First-principles data

According to r2SCAN, a neutral Ga vacancy (site 1 of 2) in GaAlAs2 (P1) (32-atom cell) (remark: doubtful: the moment doesn't fit the electron count, so bands are partly filled on this k-mesh) has a total spin magnetic moment of the cell of 2.651 Bohr magnetons and a highest spin magnetic moment among all atomic sites of 0.286 Bohr magnetons. According to HSEsol, a (11-20)-oriented surface of Hg2SeTe (P3m1, #156) (8.8 Å film) has a computed smallest valence-to-conduction band gap at the same k-point of 1.448 eV.